Simulation summary

r2SCAN+rVV10 gives trigonal Yb₃P₂S₈ (space group P-3m1) an unscreened free-carrier plasma energy ħω_p of 0.71 eV, a minimum Drude plasma frequency over polarization directions of 0.65 eV, a lowest bulk plasmon energy of 17.49 eV, an absorptance averaged over the solar spectrum in the opaque limit of 84 %, a visible light transmission (VLT) through a 10 nm film of 82 % and a spectral width of the hyperbolic regime of 0.00 eV. DFT (r2SCAN) predicts that orthorhombic Zn₃Nb₂Ti₃ (space group Immm) has a N(EF) of 0.70 per eV per atom. r2SCAN+rVV10 predicts that monoclinic CdCN₃H₆Br₃ (space group C2/c) has a principal EFG component Vzz at the Cd site of -5.78 ×10²¹ V/m², a ηQ(Cd) of 0.98, a principal EFG component Vzz at the C site of 2.64 ×10²¹ V/m² and a ηQ(C) of 0.02. DFT (r2SCAN) gives Nb7Mo5 (space group Cmmm) a Fermi-level DOS projected onto Nb 4d orbitals (per eV per Nb atom) of 0.64 and a Fermi-level DOS projected onto Mo 4d orbitals (per eV per Mo atom) of 0.49. DFT (r2SCAN) gives ScPdPt2 (space group P4/mmm) an ωp of 4.75 eV, a √⟨v_F²⟩ of 4.20 ×10⁵ m/s, a product of resistivity and mean free path of 10.3 ×10⁻¹⁶ Ω m², a smallest principal plasma frequency of 4.42 eV, a largest principal plasma frequency of 4.91 eV and a product of resistivity and electron mean free path along the most favourable axis of 9.70 ×10⁻¹⁶ Ω m². DFT (r2SCAN) gives tetragonal Pd₂La₂Sr (space group P4/mbm) an ε″ (interband, 0.5 eV) of 71, an ε″ (interband, 0.75 eV) of 44, an ε″ (interband, 1 eV) of 34, an ε″ (interband, 1.25 eV) of 25, an ε″ (interband, 1.5 eV) of 19 and an ε″ (interband, 2 eV) of 16. r2SCAN+rVV10 predicts that triclinic C₁₈H₁₅CrNO₃ (space group P-1) has a hole effective mass at 9° from [101] of 29 m0. DFT (r2SCAN) predicts that CuGe13Si17P (space group Pm) has a copper 3d occupation number per atom of 9.6, a barycentre of the filled part of the Cu 3d band referenced to the Fermi energy of -3.87 eV, a germanium 4s occupation number per atom of 1.3, a barycentre of the filled part of the Ge 4s band referenced to the Fermi energy of -9.70 eV, a germanium 4p occupation number per atom of 2.7 and a barycentre of the filled part of the Ge 4p band referenced to the Fermi energy of -4.10 eV.